Computed values

formula & system & functional & remark & result \\
\hline
Ge at the bcc Mo Σ11 (332)[1-10] symmetric tilt boundary & one solute atom per 0.93 nm² & PBEsol & only its sign in r2SCAN was checked against measurements & Rice-Wang change in the work of separation per solute atom (negative if embrittling) (solute at its most stable site on either fracture surface) -1.35 eV \\
Cl at the Σ17 (530)[001] STGB in bcc W & one solute atom per 0.88 nm² & r2SCAN & only its sign was checked against measurements & Rice-Wang change in the work of separation per solute atom (negative if embrittling) (solute at its most stable site on either fracture surface) -5.10 eV; change in the work of separation per area (solute at its most stable site on either fracture surface) -0.93 J/m² \\
Mn on the Si site at the Si-terminated CoSi2(111)/Si-terminated 3C-SiC(111) coincidence interface & one solute atom per 1.10 nm², matched at 9:13 surface cells, rotated by 13.9°, SiC strained by 1.5% and 1.5% & PBEsol & the same calculation in r2SCAN missed its lab check; an idealized interface, with no sites tried inside the SiC & Rice-Wang change in the work of separation per solute atom (negative if embrittling) (solute on the CoSi2 fracture surface) -0.51 eV \\
Ge substituting for Al at the (112)[1-10] symmetric tilt grain boundary in θ-CuAl2 & one solute atom per 0.83 nm² & PBEsol & not checked against measurements; the fracture surfaces are metastable & Rice-Wang change in the work of separation per solute atom (negative if embrittling) (solute left where the cleavage finds it) -0.43 eV \\
Ir(111)/bcc Ta(110) CSL heterointerface containing Mg & one solute atom per 0.77 nm², matched at 6:5 surface cells, rotated by 19.5°, Ta strained by 0.8% and -1.3% & PBEsol & the same calculation in r2SCAN missed its lab check; an idealized interface, with no sites tried inside the Ta; the conductor would break within itself first & Rice-Wang change in the work of separation per solute atom (negative if embrittling) (solute on the Ta fracture surface) 0.27 eV \\
interstitial F at the coincidence interface of Si-terminated CoSi2(111) with Ru(0001) & one solute atom per 0.86 nm², matched at 7:13 surface cells, rotated by 5.2°, Ru strained by 2% and 2% & r2SCAN & this method missed its lab check; an idealized interface, with no sites tried inside the Ru; the conductor would break within itself first & Rice-Wang change in the work of separation per solute atom (negative if embrittling) (solute on the Ru fracture surface) -2.16 eV; change in the work of separation per area (solute on the Ru fracture surface) -0.40 J/m² \\
Sn solute at the Σ9(221)[1-10] STGB in fcc Rh & one solute atom per 0.87 nm² & r2SCAN & only its sign was checked against measurements; the host has moments that may be an artifact & Rice-Wang change in the work of separation per solute atom (negative if embrittling) (solute at its most stable site on either fracture surface) -1.46 eV; change in the work of separation per area (solute at its most stable site on either fracture surface) -0.27 J/m² \\
Sn occupying a Ni site at the coincidence-site-lattice Σ9 (221)[1-10] symmetric tilt boundary in CsCl-type NiAl & one solute atom per 0.74 nm² & r2SCAN & not checked against measurements; the cut leaves faces that lie above the crystal's plain ones & Rice-Wang change in the work of separation per solute atom (negative if embrittling) (solute at its most stable site on either fracture surface) -2.93 eV; change in the work of separation per area (solute at its most stable site on either fracture surface) -0.64 J/m²; free-surface segregation energy from a substitutional site in bulk NiAl (negative if bound) (solute at its most stable site on either fracture surface) -4.88 eV \\
Bi-segregated Cu(111)/Ti(0001) coincidence interface & one solute atom per 0.66 nm², matched at 4:3 surface cells, rotated by 30°, Ti strained by -0.6% and -0.6% & PBEsol & the same calculation in r2SCAN missed its lab check; an idealized interface, with no sites tried inside the Ti; the conductor would break within itself first & Rice-Wang change in the work of separation per solute atom (negative if embrittling) (solute on the Ti fracture surface) -2.70 eV \\
H at the coincidence interface of Cu(111) with Al-terminated wurtzite AlN(0001) & one solute atom per 0.72 nm², matched at 13:9 surface cells, rotated by 13.9°, AlN strained by -2.2% and -2.2% & r2SCAN & this method missed its lab check; an idealized interface, with no sites tried inside the AlN; the conductor would break within itself first & Rice-Wang change in the work of separation per solute atom (negative if embrittling) (solute on the Cu fracture surface) -0.38 eV \\
Al-for-Si substitution at the CSL interface of tetragonal WSi2(110) and TiN(111) (N-terminated) & one solute atom per 0.71 nm², matched at 4:9 surface cells, rotated by 0.2°, TiN strained by 1.2% and 0.4% & r2SCAN & this method missed its lab check; an idealized interface, with no sites tried inside the TiN; may not be fully relaxed; the fracture surfaces are metastable & Rice-Wang change in the work of separation per solute atom (negative if embrittling) (solute on the WSi2 fracture surface) 0.39 eV; change in the work of separation per area (solute on the WSi2 fracture surface) 0.09 J/m² \\
Cu at the coincidence interface of Mo(110) with Ti(0001) & one solute atom per 1.05 nm², matched at 15:14 surface cells, rotated by 0.4°, Ti strained by 1.4% and -0.6% & RPBE & the same calculation in r2SCAN missed its lab check; an idealized interface, with no sites tried inside the Ti; the partner has distorted; may depend strongly on the coverage; the host has moments that may be an artifact & Rice-Wang change in the work of separation per solute atom (negative if embrittling) (solute on the Mo fracture surface) 0.36 eV \\
Al at the coincidence interface between Ru(0001) and bilayer graphene & one solute atom per 0.82 nm², matched at 13:16 surface cells, rotated by 13.9°, graphene strained by -1% and -1% & RPBE+D4 & the same calculation in r2SCAN missed its lab check; an idealized interface, with no sites tried inside the graphene; its dispersion energy is unsure; its electronic state is unsure & Rice-Wang change in the work of separation per solute atom (negative if embrittling) (solute on the Ru fracture surface) -0.08 eV \\
Mg→Al substitution (Mg in place of Al) at the Σ3 (111)[1-10] symmetric tilt GB in CsCl-structure RuAl & one solute atom per 0.62 nm² & RPBE & not checked against measurements; the fracture surfaces are metastable & Rice-Wang change in the work of separation per solute atom (negative if embrittling) (solute at its most stable site on either fracture surface) -0.41 eV \\
substitutional B on the Si site at the Si-terminated NiSi2(111)/Ta-terminated WC-type TaN(0001) coincidence interface & one solute atom per 0.88 nm², matched at 7:12 surface cells, rotated by 10.9°, TaN strained by -1% and -1% & r2SCAN & this method missed its lab check; an idealized interface, with no sites tried inside the TaN; the host has moments that may be an artifact; the conductor would break within itself first & Rice-Wang change in the work of separation per solute atom (negative if embrittling) (solute on the TaN fracture surface) 0.28 eV; change in the work of separation per area (solute on the TaN fracture surface) 0.05 J/m² \\
Cl substituting for Si at the coincidence interface of B20 CoSi(001) with TiN(001) & one solute atom per 0.77 nm², matched at 4:9 surface cells, rotated by 0°, TiN strained by -2.4% and -2.4% & r2SCAN & this method missed its lab check; an idealized interface, with no sites tried inside the TiN; r2SCAN probably overstates its magnetism; the host has moments that may be an artifact; the interface was relaxed in a higher electronic state & Rice-Wang change in the work of separation per solute atom (negative if embrittling) (solute on the CoSi fracture surface) -2.10 eV; change in the work of separation per area (solute on the CoSi fracture surface) -0.44 J/m² \\